Formula	Space group	System	Method	Remark	Result
FeIr6Ga5	C2/m	Si substituting for Ga (site 3 of 3), 1 in 10	DFT (PBEsol)	-	electronic DOS in a window of about ±0.4 eV centered on the Fermi energy 0.676 states/eV per atom; degree of spin polarisation around E$_{F}$ -40.14 %; net μ$_{spin}$ per cell 7.757 μB; largest local spin magnetic moment μ$_{spin}$ 3.058 μB
CsAlBiH	P3m1	-	DFT (PBEsol)	-	elastic stiffness coefficient c$_{44}$ 13.92 GPa; Poisson's ratio (Voigt–Reuss–Hill average) 0.251; v$_{L}$ (polycrystal) 2.874 km/s; aggregate shear-wave velocity V$_{S}$ 1.657 km/s; Debye temperature Θ$_{D}$ from the average sound velocity 177.6 K
Ba$_{6}$RhSb$_{2}$	P31m	neutral interstitial N, 27-site supercell, all Δμ = 0 relative to the elemental phases	hybrid DFT (HSE06)	doubtful: it includes the strain energy of another functional's geometry	defect formation enthalpy ΔH$_{f}$ -1.20 eV
MoTiTe$_{4}$	P-6m2	neutral Mo vacancy, 24-site supercell, all Δμ = 0 relative to the elemental phases	r2SCAN+rVV10	-	defect formation enthalpy ΔH$_{f}$ 3.31 eV
Sc$_{3}$AsS$_{2}$	P-3m1	P substituting for As, 1 in every 4 substituted	DFT (LDA)	-	electronic DOS in a window of about ±0.4 eV centered on the Fermi energy 0.458 states/eV per atom
D022 NbAl$_{3}$	I4/mmm	Cu substituting for Al (site 2 of 2), 1 in every 27 substituted	DFT (r2SCAN)	-	lattice parameter a 3.817 Å; unit-cell parameter c 8.623 Å; mean dopant-site bond length (CN = 12) 2.775 Å; per-atom volume change ΔV/V$_{0}$ -0.362 %
Ta$_{6}$WMo$_{5}$	C2/m	Ti substituting for Mo (site 3 of 3), 1 in every 10 substituted	hybrid DFT (HSE06)	-	electronic DOS in a window of about ±0.4 eV centered on the Fermi energy 0.651 states/eV per atom
NbS	P3m1	Hf substituting for Nb, 1 in every 18 substituted	hybrid DFT (HSE06)	-	electronic DOS in a window of about ±0.4 eV centered on the Fermi energy 0.484 states/eV per atom
In$_{5}$P$_{2}$As$_{2}$Sb	Cm	-	DFT (PBEsol)	-	formation energy -0.16 eV atom⁻¹
MgPtIn	I4mm	-	MACE-MPA-0 (machine-learned potential)	-	V/N 18.5 Å^3/atom
Cs$_{2}$AgRhF$_{6}$	Fm-3m	(110)-oriented surface, 9.3 Å thick film	DFT (r2SCAN)	-	ionization potential 5.40 eV
Ta$_{3}$WMn$_{2}$	-	(101) slab, thickness ≈ 12 Å, indexed as {310} in the underlying cubic cell, Cr substituted for the outermost Mn	HISS	doubtful: the result may owe much to the strain of another method's geometry	WF 4.14 eV
ZrTi2SiO8	Cmmm	neutral Si vacancy, 48-atom cell	DFT (r2SCAN)	-	average outward breathing displacement of the defect's nearest neighbours 0.214 Å; maximum change in position of a host atom 0.223 Å
Cd$_{5}$ZnSe$_{4}$Te$_{2}$	Cm	neutral Se vacancy (site 3 of 4), 36-site supercell, all Δμ = 0 relative to the elemental phases	DFT (PBEsol)	-	defect formation enthalpy ΔH$_{f}$ 2.65 eV
La$_{2}$Pt$_{3}$AuAl$_{4}$	P-4m2	neutral La self-interstitial, 40-site supercell, all Δμ = 0 relative to the elemental phases	DFT (r2SCAN)	-	defect formation enthalpy ΔH$_{f}$ 1.92 eV
Sc$_{3}$NO$_{3}$	P2$_{1}$/m	-	DFT (PBEsol)	doubtful	average electron effective mass 0.42 m_0